Relaxed structures from a DFT study of interstitial H near the interface of Al2O3 on Ge(001)

They can include metastable forms and reference structures, such as a clean host or a free molecule. Learned potentials proposed many of the starting structures, and made any amorphous part.

A periodic cell (Al52Ge96H5O90, charge -1), relaxed in r2SCAN:
243
Lattice="11.3521 0 0 0 11.3521 0 0.9681 0.4424 29.8057" pbc="T T T"
O 8.518 8.752 0.076
Ge 5.014 10.578 0.426
Ge 2.056 1.962 0.522
Ge 4.393 4.237 0.485
Ge 7.475 1.427 0.689
Ge 10.589 4.886 0.736
Ge 1.073 6.547 0.814
Ge 7.456 7.451 0.83
Ge 9.875 9.713 0.875
Ge 3.347 0.325 1.895
Ge 5.97 2.941 1.92
Ge 0.29 3.039 1.919
Ge 3.072 5.744 1.963
Ge 5.825 8.805 1.98
Ge 8.84 5.86 2.103
Ge 0.233 8.477 2.078
Ge 8.769 0.069 2.192
Ge 1.746 10.131 3.225
Ge 4.46 7.263 3.34
Ge 10.276 1.562 3.394
Ge 7.33 4.418 3.373
Ge 4.625 1.603 3.503
Ge 1.751 4.31 3.47
Ge 7.328 10.007 3.546
Ge 10.179 7.235 3.627
Ge 0.353 0.142 4.786
Ge 8.788 2.982 4.788
Ge 5.924 5.859 4.789
Ge 3.072 8.691 4.77
Ge 5.968 0.136 4.912
Ge 3.151 2.95 4.915
Ge 0.305 5.751 4.878
Ge 8.762 8.65 4.982
Ge 1.685 7.252 6.245
Ge 1.722 1.525 6.299
Ge 7.396 1.575 6.276
Ge 4.547 4.435 6.267
Ge 10.203 4.366 6.264
Ge 7.333 7.203 6.316
Ge 4.507 10.059 6.252
Ge 10.242 10.112 6.262
Ge 8.811 0.157 7.687
Ge 0.261 2.954 7.683
Ge 5.964 3.001 7.684
Ge 3.114 5.844 7.674
Ge 8.793 5.785 7.692
Ge 0.266 8.653 7.683
Ge 5.92 8.654 7.692
Ge 3.131 11.46 7.708
Ge 4.553 1.552 9.114
Ge 10.2 1.557 9.116
Ge 1.689 4.399 9.088
Ge 7.394 4.383 9.124
Ge 4.519 7.244 9.112
Ge 10.193 7.226 9.122
Ge 1.696 10.055 9.1
Ge 7.367 10.074 9.101
Ge 3.075 2.943 10.51
Ge 5.965 5.829 10.489
Ge 11.632 5.813 10.543
Ge 8.766 8.65 10.545
Ge 3.103 8.652 10.523
Ge 11.635 11.49 10.48
Ge 5.991 0.156 10.557
Ge 8.775 2.941 10.55
Ge 4.559 4.371 11.839
Ge 10.225 4.337 11.939
Ge 4.473 10.118 11.918
Ge 10.209 10.119 11.898
Ge 1.636 1.525 11.965
Ge 7.313 7.244 11.983
Ge 1.691 7.271 11.973
Ge 7.399 1.554 12.05
Ge 8.777 5.741 13.303
Ge 3.167 5.771 13.251
Ge 5.815 2.929 13.364
Ge 11.564 2.887 13.443
Ge 5.863 8.732 13.37
Ge 11.611 8.756 13.352
Ge 3.1 11.524 13.389
Ge 8.954 11.532 13.447
Ge 10.228 7.199 14.623
Ge 1.858 4.268 14.655
Ge 7.372 4.279 14.729
Ge 4.466 7.211 14.748
Ge 7.453 10.053 14.694
Ge 4.75 1.243 14.87
Ge 1.635 10.163 14.897
Ge 10.139 1.686 15.154
Ge 11.808 5.833 15.816
Ge 6.232 6.025 15.973
Ge 8.657 8.414 16.009
Ge 3.167 2.691 16.088
Ge 2.776 8.371 16.139
Ge 7.888 2.525 16.397
Ge 7.027 11.544 16.526
Ge 0.563 0.443 16.555
O 7.484 7.149 16.669
O 1.488 7.065 16.809
H 11.055 5.191 16.997
O 1.771 1.888 17.093
H 5.683 11.479 17.215
O 6.346 3.159 17.391
O 9.276 9.161 17.431
O 3.598 9.109 17.465
O 3.566 3.538 17.634
H 8.147 11.251 17.554
O 5.731 5.848 17.706
O 8.724 2.496 18.074
O 11.665 11.007 18.079
O 6.521 9.12 18.154
Al 5.215 4.224 18.385
Al 1.858 3.145 18.544
Al 6.62 7.31 18.525
Al 0.976 6.769 18.564
Al 4.822 9.175 18.66
O 1.683 5.104 18.812
Al 7.063 2.467 18.991
O 11.429 3.069 18.979
Al 8.368 9.329 18.974
O 1.258 8.331 19.182
O 5.793 1.332 19.262
O 10.751 6.212 19.339
O 8.123 7.546 19.433
Al 11.679 9.781 19.369
Al 9.879 2.25 19.52
O 5.088 7.686 19.568
O 6.623 4.001 19.738
O 4.361 4.774 19.832
O 10.056 9.171 19.887
O 4.483 10.399 19.9
Al 11.218 4.585 20.027
O 7.706 10.63 20.044
O 2.494 3.012 20.215
Al 6.038 11.313 20.211
O 8.128 1.89 20.335
Al 2.704 4.932 20.326
Al 9.785 7.429 20.339
O 10.274 0.703 20.542
O 9.79 3.745 20.697
O 1.369 10.7 20.68
Al 5.623 4.432 21.133
O 2.965 6.582 21.083
Al 3.111 10.479 21.057
O 1.071 4.966 21.292
Al 4.539 7.5 21.25
Al 8.567 11.656 21.326
Al 11.629 0.438 21.638
Al 8.42 3.12 21.602
O 5.653 6.125 21.707
O 11.18 7.378 21.733
O 8.787 6.963 21.836
Al 2.73 2.392 21.858
Al 1.409 6.615 21.93
O 3.458 0.653 22.001
O 3.527 9 21.989
O 6.27 11.516 21.994
O 4.579 3.294 22.061
O 6.25 8.509 22.117
O 0.974 1.89 22.322
O 7.275 4.207 22.348
Al 7.08 6.975 22.28
O 8.818 1.663 22.567
O 8.509 10.337 22.672
Al 4.91 0.601 23.055
Al 10.05 7.099 23.062
Al 6.767 9.875 23.1
O 11.275 10.887 23.149
O 2.581 3.249 23.492
O 1.73 6.697 23.596
Al 3.86 9.069 23.747
Al 4.301 3.457 23.806
O 5.115 10.38 23.87
Al 0.904 2.687 24.044
O 7.389 6.436 23.959
Al 9.761 10.247 23.966
Al 7.116 4.58 24.102
O 10.388 5.781 24.24
O 10.007 8.453 24.183
O 4.83 1.826 24.313
Al 8.866 1.827 24.276
O 10.295 2.887 24.431
O 4.437 7.603 24.391
O 5.307 4.768 24.527
O 7.376 2.75 24.582
O 2.589 10.011 24.634
Al 1.05 10.908 24.552
Al 12.137 5.915 24.728
O 7.144 9.119 24.836
O 9.029 11.564 24.999
O 1.321 1.228 25.054
O 0.879 4.229 25.184
Al 9.937 4.393 25.395
Al 4.906 6.34 25.433
Al 7.646 7.467 25.373
O 11.225 10.064 25.586
O 8.159 4.705 25.679
Al 10.723 8.252 25.942
Al 5.174 1.466 26.054
O 12.022 6.972 26.146
O 6.579 11.728 26.184
Al 7.304 3.234 26.336
Al 6.422 9.97 26.271
O 9.049 7.634 26.414
Al 3.246 10.136 26.36
O 3.724 0.57 26.456
O 6.343 6.881 26.471
O 2.767 3.086 26.661
O 3.774 5.872 26.715
Al 8.395 11.673 26.739
Al 2.126 1.43 26.761
O 5.653 2.977 26.823
O 8.504 2.141 26.94
Al 0.916 3.828 26.961
O 2.758 8.5 26.966
O 4.88 9.593 26.958
O 10.454 4.046 27.052
O 1.698 10.962 27.23
Al 2.148 6.825 27.272
O 7.916 9.956 27.328
Al 11.269 10.567 27.438
O 11.939 2.157 27.494
Al 3.473 4.34 27.61
O 9.986 11.736 27.581
O 10.716 8.901 27.659
Al 10.141 2.268 27.776
O 1.781 5.079 27.866
Al 8.984 8.661 27.951
Al 6.397 6.819 28.278
Al 3.884 8.609 28.435
O 6.237 5.184 28.874
O 8.002 7.452 28.9
H 5.545 10.538 28.874
O 2.615 1.354 28.989
O 2.552 7.318 28.975
Al 2.137 11.034 29
O 5.252 7.787 29.07
H 10.979 5.06 29.166
O 11.772 10.791 29.308
O 9.619 2.592 29.444
O 3.956 3.77 29.365
O 3.299 9.913 29.459
O 7.317 0.749 29.668

A periodic cell (Al52Ge96H5O90, charge -1), relaxed in r2SCAN:
243
Lattice="11.3521 0 0 0 11.3521 0 0.9681 0.4424 29.8057" pbc="T T T"
O 8.518 8.79 0.083
Ge 5.019 10.597 0.43
Ge 2.071 1.983 0.518
Ge 4.403 4.253 0.478
Ge 7.495 1.439 0.701
Ge 10.593 4.9 0.722
Ge 1.075 6.56 0.808
Ge 7.463 7.481 0.827
Ge 9.884 9.74 0.872
Ge 3.355 0.344 1.896
Ge 5.982 2.958 1.913
Ge 0.295 3.053 1.906
Ge 3.078 5.758 1.952
Ge 5.827 8.82 1.979
Ge 8.847 5.88 2.09
Ge 0.242 8.494 2.067
Ge 8.776 0.079 2.206
Ge 1.755 10.143 3.218
Ge 4.465 7.273 3.331
Ge 10.288 1.576 3.386
Ge 7.341 4.437 3.364
Ge 4.641 1.618 3.5
Ge 1.756 4.322 3.459
Ge 7.331 10.014 3.548
Ge 10.187 7.25 3.616
Ge 0.364 0.155 4.777
Ge 8.8 2.996 4.774
Ge 5.93 5.872 4.78
Ge 3.08 8.701 4.76
Ge 5.98 0.149 4.913
Ge 3.159 2.963 4.902
Ge 0.311 5.763 4.866
Ge 8.768 8.657 4.976
Ge 1.693 7.262 6.233
Ge 4.514 10.068 6.243
Ge 10.248 10.125 6.246
Ge 1.736 1.534 6.289
Ge 7.414 1.591 6.267
Ge 4.551 4.447 6.254
Ge 10.216 4.371 6.253
Ge 7.34 7.211 6.308
Ge 8.835 0.178 7.68
Ge 0.285 2.967 7.675
Ge 5.963 3.006 7.664
Ge 8.794 5.778 7.673
Ge 3.12 5.853 7.665
Ge 0.268 8.661 7.661
Ge 5.93 8.67 7.68
Ge 3.135 11.463 7.7
Ge 4.558 1.555 9.1
Ge 10.238 1.572 9.12
Ge 1.705 4.408 9.094
Ge 7.388 4.379 9.102
Ge 10.2 7.221 9.084
Ge 4.528 7.253 9.094
Ge 1.692 10.058 9.086
Ge 7.383 10.099 9.076
Ge 6.006 0.176 10.541
Ge 3.107 2.951 10.518
Ge 8.787 2.953 10.526
Ge 5.971 5.838 10.463
Ge 11.629 5.82 10.528
Ge 8.764 8.636 10.485
Ge 3.093 8.652 10.5
Ge 11.658 11.49 10.503
Ge 4.593 4.378 11.846
Ge 10.157 4.411 11.923
Ge 7.338 7.24 11.932
Ge 4.502 10.099 11.872
Ge 10.213 10.069 11.851
Ge 1.678 1.531 11.996
Ge 7.416 1.577 12.035
Ge 1.69 7.267 11.959
Ge 3.163 5.763 13.233
Ge 8.686 5.751 13.346
Ge 5.839 8.651 13.297
Ge 11.622 8.757 13.345
Ge 11.504 2.923 13.371
Ge 6.067 3.162 13.387
Ge 8.864 11.392 13.37
Ge 3.18 11.483 13.399
Ge 1.729 4.325 14.595
Ge 10.155 7.275 14.61
Ge 4.704 1.595 14.703
Ge 4.542 7.094 14.746
Ge 7.27 10.047 14.689
Ge 10.301 1.376 14.949
Ge 1.756 10.071 14.88
Ge 7.728 4.12 15.02
Ge 11.72 5.892 15.824
Ge 3.003 2.77 16.012
Ge 6.36 5.911 15.972
Ge 8.558 8.485 16.028
Ge 6.354 0.49 16.065
Ge 2.848 8.262 16.136
Ge 0.693 0.308 16.52
Ge 8.591 1.376 16.652
O 7.487 7.154 16.698
O 1.476 7.053 16.815
H 11.023 5.197 17.007
O 1.744 1.845 17.052
H 5.648 11.331 17.3
H 9.111 11.411 17.279
O 9.188 9.265 17.427
O 6.161 3.33 17.506
O 3.364 3.645 17.533
O 3.578 9.097 17.455
O 5.619 5.943 17.652
O 8.773 2.513 18.024
O 11.707 10.946 18.055
Al 4.945 4.329 18.178
O 6.489 9.125 18.151
Al 6.579 7.326 18.514
Al 1.799 3.165 18.56
Al 0.982 6.748 18.596
Al 4.796 9.18 18.665
O 1.72 5.119 18.834
Al 6.998 2.552 18.881
O 11.414 3.067 19.003
Al 8.34 9.309 19.001
O 5.797 1.323 19.176
O 1.273 8.307 19.211
O 10.746 6.19 19.35
O 8.1 7.528 19.423
Al 11.686 9.752 19.388
Al 9.852 2.227 19.567
O 5.056 7.696 19.578
O 4.446 4.715 19.796
O 10.055 9.134 19.869
O 4.463 10.421 19.882
O 7.686 10.602 20.039
O 6.928 3.875 20.102
Al 11.166 4.566 20.081
O 8.147 1.783 20.185
O 2.517 3.005 20.193
Al 6.038 11.338 20.168
Al 2.751 4.904 20.335
Al 9.765 7.403 20.345
O 10.286 0.682 20.567
O 9.729 3.729 20.682
O 1.368 10.691 20.68
O 2.984 6.542 21.101
Al 3.113 10.494 21.055
Al 5.65 4.442 21.169
Al 8.539 0.344 21.296
O 1.077 4.929 21.296
Al 4.538 7.52 21.269
Al 8.152 3.215 21.374
Al 11.636 0.43 21.646
O 5.631 6.14 21.703
O 11.172 7.339 21.74
O 8.766 6.978 21.849
Al 2.709 2.408 21.865
Al 1.408 6.576 21.936
O 3.438 0.672 22
O 3.517 9.009 21.986
O 6.225 11.521 21.957
O 4.524 3.355 22.062
O 6.236 8.502 22.136
O 0.962 1.898 22.311
Al 7.062 6.954 22.314
O 8.616 1.764 22.471
O 7.253 4.289 22.474
O 8.49 10.38 22.663
Al 4.897 0.626 23.044
Al 10.033 7.11 23.074
Al 6.752 9.898 23.081
O 11.264 10.896 23.153
O 2.55 3.26 23.501
O 1.729 6.674 23.601
Al 3.852 9.096 23.745
Al 4.27 3.5 23.815
O 5.101 10.408 23.865
Al 0.867 2.7 24.036
O 7.364 6.476 24.008
Al 9.733 10.283 23.963
Al 8.802 1.884 24.167
Al 7.101 4.609 24.183
O 9.994 8.482 24.179
O 4.82 1.863 24.294
O 10.367 5.806 24.266
O 10.262 2.898 24.399
O 4.422 7.637 24.402
O 5.275 4.799 24.562
O 2.576 10.029 24.633
Al 1.035 10.922 24.553
O 7.348 2.768 24.665
Al 12.116 5.928 24.741
O 7.137 9.174 24.84
O 1.295 1.243 25.05
O 9.011 11.64 24.963
O 0.842 4.237 25.189
Al 9.925 4.391 25.398
Al 4.901 6.379 25.443
Al 7.632 7.527 25.388
O 11.21 10.085 25.59
O 8.153 4.726 25.737
Al 10.716 8.278 25.945
Al 5.162 1.512 26.038
O 6.565 0.424 26.184
O 12.019 6.996 26.153
Al 6.416 10.022 26.275
O 3.718 0.594 26.431
Al 7.29 3.256 26.404
O 9.04 7.681 26.421
Al 3.247 10.156 26.354
O 6.332 6.934 26.488
O 2.763 3.102 26.632
Al 2.119 1.448 26.737
O 3.781 5.898 26.729
Al 8.392 11.733 26.716
O 5.606 3.025 26.847
Al 0.918 3.839 26.964
O 2.767 8.517 26.964
O 4.881 9.631 26.976
O 8.455 2.171 27.07
O 10.45 4.04 27.058
O 1.701 10.98 27.228
Al 2.156 6.836 27.271
O 7.916 10.01 27.324
Al 11.269 10.593 27.43
O 9.995 0.416 27.546
O 11.954 2.172 27.513
Al 3.505 4.335 27.582
O 10.716 8.93 27.668
Al 10.146 2.284 27.796
O 1.797 5.085 27.861
Al 8.979 8.712 27.948
Al 6.393 6.857 28.287
Al 3.881 8.636 28.438
O 6.259 5.216 28.882
O 7.998 7.499 28.901
H 5.547 10.562 28.878
O 2.64 1.372 28.992
O 2.543 7.343 28.974
Al 2.138 11.06 28.995
O 5.242 7.81 29.092
H 10.983 5.076 29.152
O 11.769 10.832 29.307
O 3.971 3.785 29.361
O 9.684 2.583 29.494
O 3.289 9.933 29.469
O 7.329 0.763 29.691

A periodic cell (Al52Ge96H5O90, charge +1), relaxed in r2SCAN:
243
Lattice="11.3521 0 0 0 11.3521 0 0.9681 0.4424 29.8057" pbc="T T T"
O 8.498 8.76 0.09
Ge 4.998 10.593 0.408
Ge 2.039 1.956 0.517
Ge 4.382 4.236 0.486
Ge 7.456 1.438 0.682
Ge 10.57 4.905 0.721
Ge 1.058 6.556 0.816
Ge 7.44 7.454 0.842
Ge 9.855 9.719 0.886
Ge 3.337 0.337 1.891
Ge 5.958 2.951 1.918
Ge 0.27 3.053 1.896
Ge 3.058 5.754 1.954
Ge 5.804 8.82 1.963
Ge 8.832 5.873 2.105
Ge 0.219 8.488 2.077
Ge 8.748 0.085 2.184
Ge 1.728 10.152 3.212
Ge 4.436 7.285 3.322
Ge 10.253 1.588 3.372
Ge 7.313 4.436 3.365
Ge 4.611 1.622 3.498
Ge 1.729 4.325 3.453
Ge 7.303 10.027 3.531
Ge 10.163 7.254 3.625
Ge 0.333 0.176 4.76
Ge 8.774 3.008 4.772
Ge 5.906 5.891 4.765
Ge 3.055 8.717 4.752
Ge 5.957 0.16 4.903
Ge 3.133 2.976 4.895
Ge 0.292 5.773 4.865
Ge 8.743 8.681 4.964
Ge 10.184 4.396 6.244
Ge 4.526 4.47 6.238
Ge 1.667 7.284 6.226
Ge 4.486 10.091 6.232
Ge 10.22 10.155 6.232
Ge 1.699 1.559 6.273
Ge 7.387 1.603 6.261
Ge 7.308 7.239 6.291
Ge 5.946 3.039 7.646
Ge 3.101 5.879 7.649
Ge 11.597 8.703 7.644
Ge 3.107 0.146 7.677
Ge 8.806 0.199 7.679
Ge 0.248 2.993 7.657
Ge 8.771 5.825 7.656
Ge 5.9 8.694 7.667
Ge 4.524 1.602 9.068
Ge 10.204 1.608 9.107
Ge 1.666 4.449 9.062
Ge 7.37 4.423 9.079
Ge 4.497 7.287 9.086
Ge 10.163 7.287 9.067
Ge 1.672 10.101 9.068
Ge 7.342 10.12 9.071
Ge 5.952 5.874 10.446
Ge 5.956 0.213 10.506
Ge 11.64 0.186 10.477
Ge 3.062 2.994 10.477
Ge 8.768 3.015 10.507
Ge 11.609 5.896 10.48
Ge 3.065 8.693 10.488
Ge 8.739 8.693 10.504
Ge 4.519 4.452 11.8
Ge 10.206 4.453 11.874
Ge 1.645 7.33 11.947
Ge 7.302 7.268 11.941
Ge 4.472 10.135 11.863
Ge 10.189 10.156 11.85
Ge 1.657 1.583 11.964
Ge 7.383 1.609 11.966
Ge 3.128 5.85 13.224
Ge 8.901 0.216 13.349
Ge 11.538 3.008 13.34
Ge 5.895 3.087 13.269
Ge 8.776 5.828 13.303
Ge 5.842 8.737 13.302
Ge 11.562 8.813 13.341
Ge 3.084 11.483 13.378
Ge 1.767 4.4 14.625
Ge 7.345 10.149 14.606
Ge 4.619 1.536 14.685
Ge 7.404 4.36 14.748
Ge 4.397 7.291 14.734
Ge 10.137 7.345 14.684
Ge 10.062 1.808 14.931
Ge 1.562 10.213 14.915
Ge 11.712 5.938 15.848
Ge 6.171 6.086 15.917
Ge 6.417 0.55 15.952
Ge 3.079 2.842 16.05
Ge 8.507 8.603 16.049
Ge 2.694 8.423 16.188
Ge 11.805 0.709 16.296
Ge 7.917 2.51 16.34
O 7.347 7.289 16.651
O 1.401 7.12 16.907
O 1.712 1.945 17.006
H 11.002 5.209 17.006
O 6.361 3.108 17.363
H 5.928 11.567 17.351
O 3.475 9.172 17.527
O 9.081 9.433 17.484
O 3.559 3.491 17.642
O 5.678 5.816 17.65
H 10.504 10.784 17.743
O 11.136 11.523 17.861
O 8.704 2.305 18.021
O 6.396 9.151 18.23
Al 5.251 4.173 18.366
Al 6.416 7.307 18.471
Al 1.859 3.113 18.572
Al 0.99 6.647 18.636
Al 4.692 9.19 18.731
O 1.697 5.018 18.842
Al 7.068 2.367 18.958
O 11.442 2.987 18.998
Al 8.197 9.294 19.019
O 5.785 1.238 19.21
O 7.942 7.455 19.345
O 10.7 6.089 19.354
Al 9.899 2.099 19.49
O 1.409 8.015 19.548
O 4.959 7.655 19.561
O 6.648 3.915 19.704
O 4.394 4.702 19.805
O 9.997 8.861 19.993
O 4.42 10.387 19.988
Al 11.226 4.472 20.08
Al 9.488 7.162 20.112
O 7.681 10.587 20.086
Al 6.003 11.279 20.247
O 8.126 1.809 20.32
O 2.486 2.976 20.252
Al 2.757 4.863 20.366
Al 11.689 8.905 20.549
O 10.257 0.609 20.591
O 9.791 3.643 20.682
O 1.3 10.427 20.969
Al 5.665 4.368 21.116
O 3.132 6.404 21.244
Al 3.098 10.396 21.19
O 1.052 5.009 21.307
Al 4.623 7.439 21.308
Al 8.536 11.61 21.377
Al 8.421 3.043 21.589
O 5.792 6.079 21.613
Al 11.588 0.389 21.71
O 8.935 6.836 21.781
Al 2.732 2.341 21.896
O 11.51 7.667 21.918
O 3.445 0.605 22.049
Al 1.589 6.555 22.046
O 3.546 8.894 22.046
O 6.27 11.504 22.008
O 4.578 3.27 22.061
O 6.328 8.446 22.088
O 0.975 1.842 22.328
O 7.292 4.148 22.328
Al 7.183 6.912 22.262
O 8.796 1.614 22.585
O 8.501 10.288 22.704
Al 10.17 7.141 23.04
Al 4.919 0.565 23.091
Al 6.772 9.806 23.136
O 11.225 10.868 23.218
O 2.578 3.216 23.504
O 1.899 6.561 23.706
Al 4.308 3.436 23.814
Al 3.86 9.012 23.809
O 7.465 6.405 23.928
O 5.118 10.324 23.862
Al 9.727 10.226 24.039
Al 0.899 2.649 24.07
Al 7.143 4.543 24.086
O 10.466 5.778 24.175
O 9.986 8.431 24.199
O 4.828 1.801 24.328
Al 8.856 1.804 24.298
O 10.296 2.857 24.41
O 4.517 7.559 24.381
O 5.334 4.747 24.507
O 7.369 2.731 24.587
O 2.579 9.976 24.65
Al 1.032 10.877 24.603
Al 0.824 5.874 24.775
O 7.153 9.081 24.852
O 9.001 11.549 25.033
O 1.314 1.199 25.078
O 0.851 4.184 25.21
Al 9.979 4.371 25.376
Al 4.921 6.295 25.447
Al 7.671 7.421 25.373
O 8.197 4.687 25.647
O 11.194 10.033 25.619
Al 10.721 8.223 25.984
Al 5.171 1.453 26.078
O 12.016 6.949 26.167
O 6.566 11.704 26.205
Al 7.31 3.235 26.339
Al 6.427 9.942 26.291
O 9.055 7.61 26.434
Al 3.24 10.121 26.386
O 3.719 0.55 26.47
O 6.368 6.828 26.466
O 2.76 3.065 26.673
O 3.777 5.846 26.717
Al 2.123 1.41 26.796
O 5.653 2.978 26.82
Al 8.375 11.663 26.776
O 8.498 2.132 26.944
Al 0.911 3.802 26.993
O 2.761 8.474 26.963
O 4.878 9.565 26.953
O 10.45 4.027 27.052
O 1.687 10.937 27.241
Al 2.153 6.804 27.287
O 7.914 9.934 27.345
O 11.931 2.134 27.52
Al 11.253 10.551 27.475
Al 3.477 4.318 27.617
O 9.97 11.722 27.609
O 10.717 8.877 27.696
Al 10.131 2.259 27.788
O 1.783 5.061 27.876
Al 8.982 8.643 27.976
Al 6.409 6.793 28.279
Al 3.891 8.585 28.437
O 6.231 5.16 28.872
O 8.006 7.429 28.916
H 5.519 10.559 28.859
O 2.618 1.335 28.984
O 2.561 7.303 28.981
Al 2.135 11.014 29.013
O 5.266 7.77 29.062
H 10.951 5.091 29.151
O 11.768 10.788 29.324
O 9.606 2.607 29.448
O 3.951 3.756 29.37
O 3.303 9.893 29.455
O 7.301 0.765 29.649
